Simulation summary

Compound; Symmetry; Theory; Average distance d_avg from Lu to the 3 nearest atoms [Å]; Average distance d_avg from Sc to the 3 nearest atoms [Å]
Lu2Sc2N2O3; Cm, #8; DFT-r2SCAN; 2.179; 2.103